{"compound": "Ni2GaSi3", "space_group": "R3m, rhombohedral", "method": "DFT (r2SCAN)", "formation energy [eV per atom]": -0.38}
{"compound": "Hg3Te2I2", "space_group": "Pmma, orthorhombic", "method": "r2SCAN+rVV10", "density [g/cm³]": 7.69, "energy above competing phases [meV/atom]": 81, "cohesive energy [eV/atom]": 1.66, "states at Fermi level [per eV per atom]": 0.10, "experimental value": "Hg3Te2I2 (phase not stated): density 7.08 g/cm³ (powder)"}
{"compound": "GdHg", "space_group": "Pm-3m", "method": "DFT (r2SCAN)", "magnetic moment [μB per atom]": 3.90}
{"compound": "CeGaSb2", "space_group": "C2221, orthorhombic", "method": "DFT (PBE)", "density [g/cm³]": 6.99, "energy above competing phases [meV/atom]": 1, "cohesive energy [eV/atom]": 3.71, "states at Fermi level [per eV per atom]": 1.55}
{"compound": "NdMgZn2", "space_group": "Fm-3m", "method": "DFT (PBE)", "shear modulus [GPa]": 33, "Young's modulus [GPa]": 83}
{"compound": "SrPd2B2C", "space_group": "I4/mmm, tetragonal", "method": "DFT (r2SCAN)", "formation energy [eV per atom]": -0.43}
{"compound": "NbSn13", "space_group": "Pm", "method": "DFT (r2SCAN)", "formation energy [eV per atom]": 0.10}
{"compound": "MgSnP2", "space_group": "P41212", "method": "DFT (r2SCAN)", "volume [Å³ per atom]": 26.2}
{"compound": "Fe6Zn2C", "space_group": "P4/mmm, tetragonal", "method": "DFT (r2SCAN)", "largest atomic moment [μB]": 2.85, "magnetisation [T]": 1.67, "size of the spin polarisation at Fermi level [%]": 40, "lead of parallel spins over the best other order [meV per magnetic atom]": 40}
{"compound": "CsBi2BS5", "space_group": "C2/m, monoclinic", "system": "treated as non-magnetic", "method": "r2SCAN+rVV10", "density [g/cm³]": 5.12, "cohesive energy [eV/atom]": 3.72}
{"compound": "OsAu2Be3", "space_group": "P4/mmm, tetragonal", "method": "DFT (r2SCAN)", "magnetic moment [μB per atom]": 0.00}
{"compound": "CaMn2N2", "space_group": "P-4m2", "method": "DFT (r2SCAN)", "formation energy [eV per atom]": -0.68}